DFT results

Q: What does ωB97X-D3(BJ) give for the transition state of the gas-phase protolysis Al(CH3CH(CH3)O)(CH3)2 + PH3 → Al(CH3CH(CH3)O)(CH3)(PH2) + CH4 (singlet path)?
A: The magnitude of the imaginary frequency is 1307 cm-1, the Al-H distance (additional bond between the two reactants) is 1.72 Å, the Al-H Mayer bond order (additional bond between the two reactants) is 0.24 and the total Hirshfeld charge on the first reactant's atoms is 0.00 e.

Q: What does ωB97X-D3(BJ) give for the transition state of the gas-phase protolysis Rh(EtCp)(chd) + HBr → Rh(chd)Br + EtCpH (singlet path; EtCpH: 1-ethylcyclopentadiene, chd: 1,3-cyclohexadiene)?
A: The magnitude of the imaginary frequency is 363 cm-1 and the total Hirshfeld charge on the first reactant's atoms is 0.46 e.

Task: estimate the ωB97X-D3(BJ) result for the gas-phase addition TS for MoOCl₃ + BCl₃ → Mo(BCl₂O)Cl₄ (2S+1 = 2, step 2 of a 2-step path).
Answer: magnitude of the imaginary frequency 224 cm-1, total Hirshfeld charge on the first reactant's atoms 0.13 e and net spin population on the first reactant's atoms 0.96

Task: estimate the ωB97X-D3(BJ) result for the transition state of the gas-phase protolysis WO2Cl2 + (CH3)2NNH2 → WO2(CH3N(CH3)NH)Cl + HCl (on the singlet surface).
Answer: magnitude of the imaginary frequency 634 cm-1 and total Hirshfeld charge on the first reactant's atoms -0.29 e

Q: What does ωB97X-D3(BJ) give for the GeCl₄ + GeH₃ → GeCl₃ + GeH₃Cl TS (abstraction, gas phase) (doublet-state reaction)?
A: The magnitude of the imaginary frequency is 350 cm-1, the Ge-Ge distance (additional bond between the two reactants) is 4.83 Å, the Ge-Ge Mayer bond order (additional bond between the two reactants) is 0.13, the total Hirshfeld charge on the first reactant's atoms is -0.12 e and the net spin population on the first reactant's atoms is 0.47.

Task: estimate the ωB97X-D3(BJ) result for the saddle point for the gas-phase TaCl₅ + GeH₄ → TaHCl₄ + GeH₃Cl ligand-exchange reaction (on the singlet surface).
Answer: magnitude of the imaginary frequency 260 cm-1, Ta-Ge distance (additional bond between the two reactants) 3.29 Å, Ta-Ge Mayer bond order (additional bond between the two reactants) 0.17 and total Hirshfeld charge on the first reactant's atoms -0.10 e

Task: estimate the ωB97X-D3(BJ) result for the transition state of the gas-phase protolysis Ru(Me-amd)2(CO)2 + HCl → Ru(Me-amd)Cl(CO)2 + HMe-amd (singlet path, step 2 of 2; HMe-amd: N,N'-dimethylacetamidine, Me-amd: N,N'-dimethylacetamidinate).
Answer: magnitude of the imaginary frequency 104 cm-1 and total Hirshfeld charge on the first reactant's atoms 0.42 e

Task: estimate the ωB97X-D3(BJ) result for the transition state of the gas-phase oxidative addition Pt(CH3)2(CO) + CH3CH2I → Pt(C2H5)(CH3)2I(CO) (singlet path).
Answer: magnitude of the imaginary frequency 294 cm-1 and total Hirshfeld charge on the first reactant's atoms -0.07 e

Task: estimate the ωB97X-D3(BJ) result for the transition state of the gas-phase abstraction Cu(P(CH3)3)(acac) + Cl → Cu(P(CH2)(CH3)2)(acac) + HCl (doublet path; acac: acetylacetonate).
Answer: magnitude of the imaginary frequency 1002 cm-1, total Hirshfeld charge on the first reactant's atoms 0.28 e and net spin population on the first reactant's atoms 0.75

Task: estimate the ωB97X-D3(BJ) result for the transition state of the gas-phase oxidative addition Pt(CH2CHCH2)2 + SiHCl3 → PtH(CH2CHCH2)2(SiCl3) (singlet path).
Answer: magnitude of the imaginary frequency 110 cm-1 and total Hirshfeld charge on the first reactant's atoms 0.07 e

Q: What does ωB97X-D3(BJ) give for the transition state of the gas-phase protolysis Rh(hfac)(CO)2 + CH3CH(CH3)OH → Rh(CH3CH(CH3)O)(CO)2 + Hhfac (singlet path; Hhfac: hexafluoroacetylacetone (enol), hfac: hexafluoroacetylacetonate)?
A: The magnitude of the imaginary frequency is 178 cm-1, the Rh-C distance (additional bond between the two reactants) is 2.40 Å, the Rh-C Mayer bond order (additional bond between the two reactants) is 0.18, the Rh-H distance (additional bond between the two reactants) is 1.85 Å, the Rh-H Mayer bond order (additional bond between the two reactants) is 0.22 and the total Hirshfeld charge on the first reactant's atoms is -0.27 e.

Q: What does ωB97X-D3(BJ) give for the transition state of the gas-phase protolysis BBrI2 + HI → BI3 + HBr (singlet path)?
A: The magnitude of the imaginary frequency is 892 cm-1, the Br-I distance (additional bond between the two reactants) is 3.26 Å, the Br-I Mayer bond order (additional bond between the two reactants) is 0.13 and the total Hirshfeld charge on the first reactant's atoms is -0.16 e.

Q: What does ωB97X-D3(BJ) give for the SiCl₄ + GeH₃ → SiCl₃ + GeH₃Cl TS (abstraction, gas phase) (doublet-state reaction)?
A: The magnitude of the imaginary frequency is 383 cm-1, the Si-Ge distance (additional bond between the two reactants) is 4.75 Å, the Si-Ge Mayer bond order (additional bond between the two reactants) is 0.14, the total Hirshfeld charge on the first reactant's atoms is -0.14 e and the net spin population on the first reactant's atoms is 0.61.

Q: What does ωB97X-D3(BJ) give for the transition state of the gas-phase ligand exchange Rh(MeCp)(chd) + Al(CH3)3 → Rh(CH3)(chd) + Al(MeCp)(CH3)2 (singlet path, step 1 of 2; chd: 1,3-cyclohexadiene)?
A: The magnitude of the imaginary frequency is 104 cm-1 and the total Hirshfeld charge on the first reactant's atoms is 0.29 e.

Task: estimate the ωB97X-D3(BJ) result for the transition state of the gas-phase protolysis WO2(NH2)Cl + NH3 → WO2(NH2)2 + HCl (singlet path).
Answer: magnitude of the imaginary frequency 500 cm-1 and total Hirshfeld charge on the first reactant's atoms -0.13 e

Q: What does ωB97X-D3(BJ) give for the transition state of the gas-phase ligand exchange BHBr2 + SiH4 → BH2Br + SiH3Br (singlet path)?
A: The magnitude of the imaginary frequency is 301 cm-1, the B-Si distance (additional bond between the two reactants) is 2.44 Å, the B-Si Mayer bond order (additional bond between the two reactants) is 0.22 and the total Hirshfeld charge on the first reactant's atoms is -0.12 e.